Bi1 Nb1 Os1 in F4̄3m, no. 216 | GGA-PBEsol (remark: doubtful: the gap is so narrow that the bands may be inverted) | conduction-band effective mass: 0.31 m_0
RbCaSbI6 in P312, +1.5% biaxial strain in the (0001) plane | GGA-PBEsol | lowest optical phonon frequency at Γ (imaginary shown as negative): 11.30 cm-1